Heusler MnRh2Ge (221) surface in Fm-3m, no. 225
functional: r2SCAN
γ_surf: 1.75 J/m^2

cubic IrO3 (110) surface in Fd-3m, no. 227
functional: r2SCAN
γ_surf: 0.61 J/m^2

orthorhombic ordered Rb0.25K0.5Li0.25Ge0.75Si0.25 (101) surface in Pnma, no. 62
functional: r2SCAN
remark: may be polar
γ_surf: 0.33 J/m^2

tetragonal SrO2 (120) surface in I4/m, no. 87
functional: r2SCAN
γ_surf: 0.38 J/m^2